trisilylamine adsorbed on aminated monoclinic HfO2(001), with 3.8 bridging NH2 and 3.8 bridging OH per nm², molecularly adsorbed at 0.95 per nm²
functional: ωB97M-V//r2SCAN+rVV10
remark: not checked against measurements; the surface is metastable, as it has a lower form
binding energy to the surface (negative if bound): -0.80 eV

diffusion of the pair of substitutional Mn and a vacancy on Rh sites along the Σ3 (111)[1-10] symmetric tilt grain boundary in CsCl-type RhAl
functional: DFT-PBEsol
remark: not checked against measurements; a path might leave an antisite behind
migration energy barrier in the [1-10] direction: 2.16 eV
migration energy barrier in the [11-2] direction: 2.16 eV
excess migration barrier over bulk for the easiest direction: -1.42 eV
migration barrier in the easiest direction minus the bulk's, plus the segregation energy: -1.42 eV

Al3Sc (Pm-3m, No. 221), L12 phase, uniaxially compressed along [110] with the remaining stresses relaxed to zero
functional: DFT-r2SCAN
remark: past the first instability in r2SCAN
strain energy at 30% compressive strain: 2526.6 meV/atom

bare (10-10) surface of GaN, ordered monolayer of the amine C10H6F17N (R-NH2 → RNH2*, R = 1H,1H,2H,2H-perfluorodecyl)
functional: BEEF-vdW on rev-vdW-DF2 geometries
remark: this kind of calculation missed its lab check; at one density or more, protons moved, so the layer isn't quite the equation's product
coverage Γ of lowest E per molecule (tested at 2.03, 2.43 and 3.04): 2.43 molecules/nm²

reaction RhCl(PF3)2* + Si* → Rh(PF3)2* + SiCl* on the Rh(211) surface
functional: harmonic transition-state theory on r2SCAN+rVV10//rev-vdW-DF2
remark: the same calculation in rev-vdW-DF2 missed its lab check on barriers; a lower path, on which other bonds change too, may exist; the barrier may be far too high, as the path may not begin at the reactant's lowest pose; the slab's lower magnetic state isn't used
log10 of the reverse rate constant in s⁻¹ at 300 °C, per site at unit coverages: -4.0

α-cristobalite SiO2(101) with 4.9 single silanols per nm², etch step H(g) → H (on its neighbour O), with none of the surface's bonds parted, though O-Si is stretched to 2.3 Å (the first reaction of H• near the Si-O back bond of (*O)2(*S)SiF; S in place of one of the site's O neighbours), 1.63 nm² cell
functional: r2SCAN+rVV10
Bader charge of the reacting O atom at the transition state: -1.56 e
Bader charge of the reacting H atom at the transition state: 0.27 e

C11b-MoSi2 (103)[010] STGB with interstitial F, solute coverage of one atom per 0.99 nm²
functional: DFT-PBEsol
remark: not checked against measurements
minimum segregation energy over all sites, referenced to an interstitial site in bulk MoSi2 (negative = attractive): -1.46 eV

MgAl2O4 spinel (Fd-3m), Ba on Al's site
functional: DFT-HSE06
distance between Ba and its nearest neighbor O in the -1 charge state: 2.39 Å
displacement of Ba from the lattice site in charge state -1: 0.05 Å

β-Si3N4 (0001) with surface densities of 6.0 nm⁻² for NH2 and 6.0 nm⁻² for NH, surface N atom (bonded to 2 H and Si, and to Zr of the adsorbate; 0.2 Å above the adsorbate-free surface's top heavy atom) beside the adsorbed product of the step N-H* + Zr(NEtMe)4 → N-Zr(NEtMe)3* + HNEtMe, adsorbed at an areal density of 0.67/nm²
functional: HSE06 ΔSCF on r2SCAN+rVV10 geometries
remark: its lab check passed, but had no case like this; the product may have lower forms
N 1s core-level binding energy (CLBE, from the surface's pre-adsorption vacuum level, aligned to one measured peak): 402.54 eV
N 1s binding energy shift relative to the substrate peak: 2.10 eV

aqueous acid attack by H3O⁺ on cluster-modeled WO3 (WO2(OH)-OWO2OH) with hydrolytic W-O bond rupture, reactants plus 4 explicit H2O, etchant conc. 1 M, hydrolysis route
functional: LC-ωPBE-D3(BJ)/SMD//B3LYP-D4
remark: this method missed its lab check; includes the metal's uptake of water; the metal may hold too few waters; forms with a further bridge, which can be much lower, were left out
G(reactant complex) − G(separated reactants) at 25 °C: -35.1 kJ mol⁻¹
Gibbs energy ΔG of the post-reactive complex relative to the reactants at infinite separation (25 °C): -9.9 kJ mol⁻¹

Al3Ru2 (I4/mmm, No. 139), interstitial carbon diffusion, parallel to [001], where diffusion is fastest, CH4 and H2 partial pressures of 1 bar each, dilute-solution approximation, ignoring compound formation
functional: PBEsol + harmonic transition-state theory on rescaled r2SCAN geometries and vibrations
remark: not checked against measurements
log10 permeability in atoms/(m·s) at 100 °C: -31.6
log10 permeability in atoms/(m·s) at 400 °C: -5.0
log10 permeability in atoms/(m·s) at 800 °C: 7.6

protonolysis channel of the gas-phase IrCl3 + CH3CH(CH3)OH reaction leading to Ir(CH3CH(CH3)O)Cl2 + HCl
functional: PW6B95-D3(BJ)//ωB97X-D3(BJ)
remark: the same calculation in ωB97M-V missed its lab check on transition metals' reaction enthalpies; strong spin-orbit coupling is left out
enthalpy change of the reaction at 298 K: 13.9 kJ mol⁻¹

Au monomer at a step with a close-packed edge row on Au(100)
functional: r2SCAN+rVV10
ΔE(terrace → step foot): -0.195 eV

reaction HCHO* → HCO* + H* on Ru(0001) precovered with 1.3 hfac per nm², 1.59 nm² cell, hfac: hexafluoroacetylacetonate
functional: harmonic transition-state theory on optB88-vdW//rev-vdW-DF2
remark: the same calculation in rev-vdW-DF2 missed its lab check on clean surfaces' barriers
200 °C forward rate constant, log10(k/s⁻¹): 12.6
300 °C forward rate constant, log10(k/s⁻¹): 12.8
400 °C forward rate constant, log10(k/s⁻¹): 12.9
log10 of the reverse rate constant in s⁻¹ at 300 °C, per site at unit coverages: 8.4

Ni(tmeda)Cl2* + Al(CH3)3* → Ni(tmeda)Cl* + Al(CH3)3Cl* over Al-terminated Ni2Al3(10-11), tmeda: tetramethylethylenediamine
functional: harmonic transition-state theory on RPBE//rev-vdW-DF2
remark: only an estimate, as no saddle converged
common logarithm of the rate constant of the forward reaction in s⁻¹ per site, at 200 °C and unit coverages: 8.1
common logarithm of the rate constant of the forward reaction in s⁻¹ per site, at 300 °C and unit coverages: 9.1
common logarithm of the rate constant of the forward reaction in s⁻¹ per site, at 400 °C and unit coverages: 9.8
log10 of the reverse rate constant in s⁻¹ at 300 °C, per site at unit coverages: 3.5

interstitially incorporated W in amorphous Zr2Al2O7, total charge +5, sample mean over the set of cells
functional: DFT-r2SCAN
remark: a learned potential made the glass; a saddle is unconfirmed
W Bader charge, transition-state configuration of migration: 2.74 e
total magnetization at the diffusion saddle point: 1 μB
nearest-neighbor distance of W at the transition state of migration: 1.81 Å
glass strain energy at the top of the migration barrier: 19.35 eV